First-principles data

process HfCl<sub>3</sub>(NSi<sub>2</sub>H<sub>6</sub>)(g) + e⁻ → HfCl<sub>2</sub>(NSi<sub>2</sub>H<sub>6</sub>)(g) + Cl⁺(g) + 2e⁻ by B2GP-PLYP-D3(BJ)//ωB97X-D3(BJ) (remark: not checked against measurements) => thermochemical threshold energy at 0 K 18.22 eV
gas-phase dissociative ionization e⁻ + GaH(OMe)2 → Ga(OMe)2 + H⁺ + 2 e⁻ by B2GP-PLYP-D3(BJ)//ωB97X-D3(BJ) (remark: not checked against measurements) => thermochemical threshold energy at 0 K 16.91 eV
the gas-phase dissociative electron attachment e⁻ + SnH2I2 → SnH2I⁻ + I by PBE0-D3(BJ)//ωB97X-D3(BJ) (remark: not checked against measurements) => thermochemical threshold energy at 0 K 0.04 eV
gas-phase dissociative electron attachment e⁻ + CoH(chd) → Co(chd) + H⁻, chd: 1,3-cyclohexadiene by PBE0-D3(BJ)//ωB97X-D3(BJ) (remark: not checked against measurements; a ground state's spin is unsure) => thermochemical threshold energy at 0 K 2.43 eV
RuF4 + F⁺ + 2e⁻ channel in the electron ionization of gas-phase RuF5 by B2GP-PLYP-D3(BJ)//ωB97X-D3(BJ) (remark: not checked against measurements) => thermochemical threshold energy at 0 K 19.96 eV
dissociative electron ionisation of an isolated CHBrI molecule into CBrI⁺, atomic hydrogen and 2 outgoing electrons by B2GP-PLYP-D3(BJ)//ωB97X-D3(BJ) (remark: not checked against measurements) => thermochemical threshold energy at 0 K 12.10 eV
reaction MoBr2(CO)2(g) + e⁻ → MoBr(CO)2⁺(g) + Br⁻(g) + e⁻ by r2SCAN-D4//ωB97X-D3(BJ) (remark: not checked against measurements; a ground state's spin is unsure) => thermochemical threshold energy at 0 K 8.15 eV
the gas-phase dissociative electron attachment e⁻ + CoF2Cl → CoFCl + F⁻ by r2SCAN-D4//ωB97X-D3(BJ) (remark: not checked against measurements) => thermochemical threshold energy at 0 K 0.42 eV
the gas-phase dissociative electron attachment e⁻ + CF3CF=CH2 → CF3 + CH2=CF⁻, parent molecule: 2,3,3,3-tetrafluoropropene by B2GP-PLYP-D3(BJ)//ωB97X-D3(BJ) (remark: not checked against measurements) => thermochemical threshold energy at 0 K 3.04 eV
the gas-phase dissociative ionization e⁻ + TeHCl → TeH + Cl⁺ + 2 e⁻ by PBE0-D3(BJ)//ωB97X-D3(BJ) (remark: not checked against measurements) => thermochemical threshold energy at 0 K 15.49 eV
gas-phase ion-pair formation e⁻ + Rh(C5Me5) → Rh⁻ + C5Me5⁺ + e⁻ by PBE0-D3(BJ)//ωB97X-D3(BJ) (remark: not checked against measurements; an atom's spin-orbit lowering may be too small) => thermochemical threshold energy at 0 K 8.61 eV
gas-phase dissociative electron attachment e⁻ + SiH3(dmae) → SiH2(dmae) + H⁻, dmae: 2-dimethylaminoethoxo by r2SCAN-D4//ωB97X-D3(BJ) (remark: not checked against measurements) => thermochemical threshold energy at 0 K 2.92 eV